crystal & case & method & remark & ground-state q$_{Bader}$(Zn) [e] & q$_{Bader}$(Zn) with the core hole (hole charge included) [e] \\
\hline
hydroxylated wurtzite ZnO(0001), with 5.6 bridging OH per nm² & surface Zn atom (bonded to 3 O, and to O of the adsorbate; 1.3 Å below the adsorbate-free surface's top heavy atom) beside the adsorbed product of the step O-H* + Sn(OMe)4 → O-Sn(OMe)3* + MeOH, coverage 0.92 per nm² & r2SCAN on r2SCAN+rVV10 geometries & the slab has an unscreened polarization field; the product may have lower forms & 1.30 & 1.88 \\